{"formula": "NaSc2Zr2C3Cl2", "sg": "R-3m", "xc": "r2SCAN+rVV10", "theoretical energy gap [eV]": 0.00}
{"formula": "Hf3O3N2", "sg": "Cmc2_1", "xc": "DFT-HSE06", "theoretical energy gap [eV]": 4.57}
{"formula": "C6H8O2N2S", "sg": "P-1", "xc": "DFT-HSE06", "theoretical energy gap [eV]": 3.70}
{"formula": "calcium molybdenum oxide (Ca2MoO4)", "sg": "Pbam", "xc": "DFT-HSE06", "theoretical energy gap [eV]": 1.87}
{"formula": "intermetallic Nb4Pt4In3Ga", "sg": "P-43m", "xc": "evGW0", "theoretical energy gap [eV]": 0.90}
{"formula": "mercury titanium oxide (HgTiO3)", "sg": "C2/m", "xc": "HSEsol", "theoretical energy gap [eV]": 3.49}
{"formula": "Sc5SeS5", "sg": "C2/m", "xc": "r2SCAN+rVV10", "theoretical energy gap [eV]": 0.00}
{"formula": "potassium vanadium nitride (KVN2)", "sg": "R3", "xc": "DFT-HSE06", "theoretical energy gap [eV]": 1.64}
{"formula": "LaBr2Cl", "sg": "P2_1/m", "xc": "r2SCAN+rVV10", "theoretical energy gap [eV]": 3.73}
{"formula": "indium gallium nitride (In3GaN4)", "sg": "Pmn2_1", "xc": "DD-RSH-CAM with spin-orbit coupling", "theoretical energy gap [eV]": 1.13}
{"formula": "rhenium bromide (ReBr3)", "sg": "P2_1/m", "xc": "DFT-HSE06", "theoretical energy gap [eV]": 1.53}
{"formula": "silver lead selenide (Ag2PbSe3)", "sg": "Cc", "xc": "DFT-HSE06", "theoretical energy gap [eV]": 0.06}
{"formula": "CsScF4", "sg": "Pmmn", "xc": "DFT-r2SCAN", "theoretical energy gap [eV]": 6.80}
{"formula": "barium magnesium antimonide (BaMg2Sb2)", "sg": "P-3m1", "xc": "an optimally tuned hybrid with spin-orbit coupling", "theoretical energy gap [eV]": 1.36}
{"formula": "cobalt oxide (CoO2)", "sg": "R-3m", "xc": "r2SCAN+U+rVV10", "theoretical energy gap [eV]": 1.35}
{"formula": "intermetallic Ti4Ni2Pt3", "sg": "Cmmm", "xc": "DFT-r2SCAN", "theoretical energy gap [eV]": 0.00}
{"formula": "W12Po2Se11S11", "sg": "Cm", "xc": "DFT-HSE06", "theoretical energy gap [eV]": 1.02}
{"formula": "La7Ti8Sb8AsO48", "sg": "P1", "xc": "DFT-HSE06", "theoretical energy gap [eV]": 3.91}
{"formula": "magnesium platinum oxide (Mg2PtO4)", "sg": "Imma", "xc": "B3LYP", "theoretical energy gap [eV]": 3.17}
{"formula": "mercury tungsten oxide (Hg3WO5)", "sg": "P3m1", "xc": "G0W0 with spin-orbit coupling", "theoretical energy gap [eV]": 2.30}
{"formula": "Cd2Ga2Te5", "sg": "C2", "xc": "DD-r2SCANH with spin-orbit coupling", "theoretical energy gap [eV]": 1.69}
{"formula": "tantalum germanide (TaGe)", "sg": "P2_13", "xc": "DFT-HSE06", "theoretical energy gap [eV]": 0.00}
{"formula": "Na2Al2Si2Te2Se5S", "sg": "P1", "xc": "DFT-HSE06", "theoretical energy gap [eV]": 2.65}
{"formula": "mercury cadmium telluride (HgCd3Te4)", "sg": "I-42m", "experiment": "Cd0.75Hg0.25Te (alloy, F-43m): optical gap = 1.03 eV (film, electrodeposited, annealed at 300 C, optical absorption)", "xc": "G0W0 with spin-orbit coupling", "theoretical energy gap [eV]": 1.02}
{"formula": "orthorhombic LiInSe2", "experiment": "band gap = 2.83 eV (298 K)", "xc": "DD-r2SCANH with spin-orbit coupling", "theoretical energy gap [eV]": 3.09}
{"formula": "gallium aluminum telluride (GaAlTe2)", "sg": "P-6m2", "xc": "DFT-HSE06", "theoretical energy gap [eV]": 1.00}
{"formula": "calcium terbium aluminum telluride (CaTbAlTe4)", "sg": "Pnma", "xc": "DFT-HSE06", "remark": "4f levels left out", "theoretical energy gap [eV]": 2.02}
{"formula": "SrMgSi2S6", "sg": "I4/mcm", "xc": "DFT-HSE06", "theoretical energy gap [eV]": 3.92}
{"formula": "In31CmO48", "sg": "R-3", "xc": "DFT-HSE06", "theoretical energy gap [eV]": 1.89}
{"formula": "YAlTeS2", "sg": "P-3m1", "xc": "HSE06+D3", "theoretical energy gap [eV]": 2.56}
{"formula": "Fe2Ga", "sg": "P4/mmm", "xc": "DFT-r2SCAN", "theoretical energy gap [eV]": 0.00}
{"formula": "CuSi2P3", "sg": "Cmc2_1", "xc": "HSE06+D3", "theoretical energy gap [eV]": 1.45}